Simulation summary

## EuMn₇O₁₂ in #204
r2SCAN results
density: 5.95 g/cm³
energy above competing phases: -2 meV/atom
cohesive energy: 5.19 eV/atom
states at Fermi level: 0.68 per eV per atom

## Cu18Sc17TiO36 in P-3m1, (10-10) surface
r2SCAN results
surface energy: 0.9 J/m²

## Cr₃Fe₃Li₄O₁₆Sb₂ in #8, (110) slab
r2SCAN results
surface energy: 0.9 J/m²

## Hf₂MoO₆ in #14
r2SCAN+rVV10 results
shear modulus: 113 GPa
Young's modulus: 295 GPa

## GaNaTe₂ in #140
r2SCAN results
energy of the cheapest swap of two unlike atoms: 2.20 eV

## Ba₃O₇Sr₄ in #166
G0W0 with the Bethe-Salpeter equation (from r2SCAN) results
theoretical optical gap by G0W0 and the Bethe-Salpeter equation: 4.24 eV
energy of the lowest direct exciton by G0W0 and the Bethe-Salpeter equation: 4.24 eV
theoretical binding energy of the exciton that the optical gap counts: 0.49 eV

## Na4MnO4 in P-1
HSE06 results
theoretical band gap: 2.4 eV

## Mg₂O₅W in #63
derived from HSE06, and from the study of self-trapping (r2SCAN, with the carrier's self-interaction removed), with any spin-orbit correction results
theoretical band gap, with any spin-orbit shift, less the depth of the self-trapped electron's level: 2.79 eV